Simulation summary

formula & space group & case & method & remark & result \\
\hline
InGa3Al4SbAs7 & P1 & - & HSE06 & - & avg. distance from Sb to its 4 NNs 2.601 angstrom \\
In2CuAu8 & Immm, #71 & (001) face, thickness t = 5.9 Å & HSE06 & doubtful & density of electronic states g(E) within roughly 0.2 eV on either side of the Fermi level 0.227 states/eV per atom \\